Simulation summary

CsSbCl₄(001) surface in C2/m was studied in band alignment in G0W0 (on r2SCAN's bands) (remark: about 0.7 eV more on a face of like energy), where its G0W0 ionization potential equals 6.94 eV and its E_vac − E_CBM (G0W0, most stable face) equals 1.54 eV.